Computed values

With RPBE on r²SCAN geometries, we obtain for vacancy-mediated Al diffusion in TiSi2 (Fddd, orthorhombic) (occupying the Si lattice site, associated with a missing Si atom, lattice constants in the order c > b > a) (remark: not checked against measurements; activation energies built on it missed their lab check) a 3D migration barrier of 0.69 eV and an energy of the highest solute–vacancy exchange transition state above the lowest-energy solute–vacancy pair of 0.49 eV.
Calculations on interstitial Sc in ScSi (Cmcm) with r²SCAN + defect scattering theory (remark: not checked against measurements; another form has nearly the same energy) yield a direction-averaged residual resistivity per atomic percent in the dilute limit of 42.1 μΩ cm per at.%, a residual resistivity increase per at.% of defects along [100], dilute limit of 72.3 μΩ cm per at.%, a residual resistivity increase per at.% of defects along [010], dilute limit of 42.9 μΩ cm per at.% and a dilute-limit defect resistivity per at.% for current along c of 11.1 μΩ cm per at.%.